DFT results

Task: estimate the harmonic transition-state theory on optB88-vdW//rev-vdW-DF2 result for *SiHF → *SiF + *H on t-MoSi2(112) (tetragonal phase, Si-terminated) (remark: the same calculation in rev-vdW-DF2 missed its lab check on barriers; the surface itself rearranges).
Answer: log10 of the forward rate constant in s⁻¹ (200 °C) 5.1, log10 of the forward rate constant in s⁻¹ (300 °C) 6.3, log10 of the forward rate constant in s⁻¹ (400 °C) 7.3 and log10 of the backward rate constant in s⁻¹ (300 °C, per site at unit coverages) 6.0

Task: estimate the DFT (PBEsol) result for wurtzite AlN with La on 33.3% of the cation sites ((0001) film at +1% biaxial strain, one quasi-random Al32La16N48 cell) (remark: the same calculation in r2SCAN+rVV10 missed its lab check).
Answer: electromechanical coupling kt² 5.2 %

Q: What does HSE06 + Boltzmann transport with a constant mean free path give for HfNiSi (space group Pnma) (r2SCAN structure, axes b < a < c) (remark: not checked against measurements; its Fermi surface is small, so slight doping could change this greatly)?
A: The transverse orbital magnetoresistance Δρ/ρ (averaged over three axes, with field times mean free path at 100 T nm) is 4.8 %, the transverse orbital magnetoresistance Δρ/ρ (averaged over three axes, with field times mean free path at 1000 T nm) is 170 %, the longitudinal orbital magnetoresistance Δρ/ρ (averaged over three axes, with field times mean free path at 100 T nm) is 1.5 % and the longitudinal orbital magnetoresistance Δρ/ρ (averaged over three axes, with field times mean free path at 1000 T nm) is 18 %.

Task: estimate the ωB97M-V//ωB97X-D3(BJ) result for the gas-phase dissociation BCl2(NEtMe) → BCl(NEtMe) + Cl (remark: not checked against measurements).
Answer: bond dissociation energy at 0 K 5.26 eV